Crystal; Space group; System; Theory; Substitution energy [eV]
HgKTeTl; F-43m, cubic; I_Te defect, site fraction 1/8; MACE-MPA-0 (machine-learned potential); -0.57
NTi3Zn3; Fd-3m, cubic; Hf_Ti defect, site fraction 1/12; HSE; 0.15